Computed values

formula  system  method  result
bare W(110)  reaction Hf(NMe2)4 → C8H23HfN4* + H* (by C-H scission; Hf(NMe2)4 = tetrakis(dimethylamido)hafnium) at a full inhibitor layer of 1,3-dimethylimidazol-2-ylidene (bound by IMe → C5H7N2* + ½ H2; 3.4 per nm²), 1.48 nm² cell  r2SCAN+rVV10  reacting C–H bond distance at the saddle point 1.68 angstrom; reacting H–W bond distance at the saddle point 1.86 angstrom; reacting C–W bond distance at the saddle point 2.60 angstrom
clean Ru(0001) surface  reaction Hf(NMe2)4 → C8H23HfN4* + H* (by C-H scission; Hf(NMe2)4 = tetrakis(dimethylamido)hafnium) at a full inhibitor layer of benzotriazole (bound by benzotriazole → C6H5N3*; 1.9 per nm²), simulation cell cross-section 1.57 nm²  r2SCAN+rVV10  reacting C–H bond distance at the saddle point 1.58 angstrom; reacting H–Ru bond distance at the saddle point 1.71 angstrom; reacting C–Ru bond distance at the saddle point 2.44 angstrom